DFT results

Crystal; Theory; Remark; Result
the reaction CH3NH* → CH2NH* + H* on Mo(110); harmonic transition-state theory on optB88-vdW//rev-vdW-DF2; the same calculation in rev-vdW-DF2 missed its lab check on barriers; "log₁₀ of the forward rate constant kf (s⁻¹) at 200 °C 6.3; log₁₀ of the forward rate constant kf (s⁻¹) at 300 °C 7.5; log₁₀ of the forward rate constant kf (s⁻¹) at 400 °C 8.3; log10 of the reverse reaction rate per site in s⁻¹ at unit coverages and 300 °C 2.4"
c-[C(CH2CH3)CH(O)CHCHCHCH]* + O* → c-[C(CH2CH2)CH(O)CHCHCHCH]* + OH* on Ru(10-15); harmonic transition-state theory on rev-vdW-DF2; this method missed its lab check on barriers; "log10 of the site-normalized forward rate constant in s⁻¹ at unit coverages, 200 °C -3.8; log10 of the site-normalized forward rate constant in s⁻¹ at unit coverages, 300 °C -0.9; log10 of the site-normalized forward rate constant in s⁻¹ at unit coverages, 400 °C 1.1; log10 of the reverse reaction rate per site in s⁻¹ at unit coverages and 300 °C -0.7"